Computed values

We ran PBEsol on r²SCAN+rVV10 geometries on an unsupported (111) nanosheet comprising 2 cationic layers of orthorhombic Pca21-HfO2 ([001] polar axis, 1×2 in-plane cell, O²⁻ excess on the positive side and deficit on the negative side of 1 each per 90 Å² cell, sides defined by the as-cut polarization) (remark: not checked against measurements; the film left that phase as it relaxed, and what it became depends on the search) and found that its excess energy per surface area (mean of both faces, relative to the crystal) is 1.278 J/m², its energy relative to the bulk monoclinic (P21/c) phase is 955.5 meV per cation, its energy change from the bare film (per pair of charges put on the faces, negative if favorable) is -0.068 eV and its vacuum level at the polarization's positive face minus that at its negative face is -0.46 eV.